Calculated properties

defect complex V_O + 2 H near the heterointerface of an amorphous Al<sub>2</sub>O<sub>3</sub> film on amorphous SiO<sub>2</sub>, 1.2 Å into the amorphous Al2O3 from interface 1; HISS (remark: one site in one model; a metastable level in HSE06; the passivant doesn't stay bonded at the defect; includes a wider rearrangement of the stack; an unsure charge correction; the same calculation in HSE06 missed its lab check); Fermi level above the amorphous Al<sub>2</sub>O<sub>3</sub> VBM at which charge states +4 and +3 have equal formation energy 4.14 eV; Fermi level above the amorphous Al<sub>2</sub>O<sub>3</sub> VBM at which charge states +3 and +2 have equal formation energy 1.85 eV